| Crystal | Space group | Theory | Volume [Å³/atom] |
|---|---|---|---|
| LiRuPdIn | F4̄3m, no. 216 | GGA-PBEsol | 14.9 |